Simulation summary

compound  symmetry  case  expt.  functional  remark  result
Sb<sub>2</sub>Se<sub>5</sub>  Ama2, orthorhombic  -  -  HSE06  -  computed electronic band gap 1.33 eV
zirconium titanium nitride (Zr<sub>2</sub>TiN)  Immm, orthorhombic  -  -  phonons alone in r²SCAN, at 300 K  -  electron mean free path λ at room temperature (r2SCAN, with any SOC correction) 5.0 nm; resistivity due to electron-phonon scattering at room temperature 35.18 μΩ-cm
chalcopyrite-type BeSiP<sub>2</sub>  -  pair: Be Si  -  a learned potential, in random cells that it relaxed and DFT didn't  -  MLIP ordering energy (MLIP-relaxed cells, no DFT relaxation) 110 meV/atom
copper tantalum oxide (CuTa<sub>3</sub>O<sub>8</sub>)  P-62m, hexagonal  -  -  r²SCANh  -  ε<sub>∞</sub> 5.84; lowest optical phonon frequency ω<sub>opt</sub>(Γ) 26 1/cm; wavenumber of the highest vibrational mode at the Brillouin zone center with TO–LO splitting 891 1/cm
LuHO  F-43m, cubic  -  -  r2SCAN  -  net spin moment 0.00 μB/atom
potassium hydride (KH)  P6<sub>3</sub>/mmc, hexagonal  -  KH (Fm-3m): density 1470 kg/m³, or 1.47 g/cm³ (298 K), cohesive energy 1.89 eV per atom  r2SCAN  -  ρ 1.49 g/cm3; E<sub>compound</sub> − E<sub>competing</sub> phases 27 meV/atom; atomisation energy per atom 1.86 eV atom⁻¹
yttrium hafnium oxide (Y<sub>2</sub>HfO<sub>5</sub>)  Cmcm, orthorhombic  -  -  HSE06  -  κ<sub>L</sub> along the highest-κ<sub>L</sub> direction (BTE, HSE06, 300 K) 12.78 W/m·K
Zn<sub>4</sub>CoFe<sub>2</sub>GaSn<sub>4</sub>N<sub>12</sub>  C2, monoclinic  -  -  HSE06  -  computed electronic band gap 1.83 eV
MgBe4TeSe4  I-4  -  -  r²SCAN+rVV10  -  net spin moment 0.00 μB/atom
CdSb2  I4122  temperature: 600, bands: hse06, doping: 19  -  r²SCAN's bands fitted to HSE06's (with spin-orbit coupling)  -  bandgap of the input band structure (HSE06 with spin-orbit coupling, negative if the bands overlap) 0.34 eV
intermetallic Fe<sub>2</sub>Cu  I4/mmm, tetragonal  -  -  r2SCAN  -  ΔE<sub>f</sub> 0.17 eV atom⁻¹
Ce<sub>2</sub>O<sub>2</sub>Se  Pnnm, orthorhombic  -  -  r2SCAN  -  net spin moment 0.40 μB/atom
W4NiP5  P63/mmc  -  -  r2SCAN  -  net spin moment 0.00 μB/atom
aluminum telluride (AlTe)  R-3m, rhombohedral  carriers: electrons  -  a thermal average over PBEsol's bands (fitted to HSE06's, with spin-orbit coupling)  -  electron conductivity effective mass (HSE06) 0.425 m_e
calcium lanthanum silver oxide (CaLaAg<sub>2</sub>O<sub>4</sub>)  P4/mmm, tetragonal  (1 0 3)-oriented surface  -  PBEsol  perhaps lowered by a distortion  surface energy γ 0.44 J m⁻²
ScTiN2  I41/amd  spin-orbit: if heavy  -  linear response in r²SCAN  -  electron-phonon coupling constant 0.57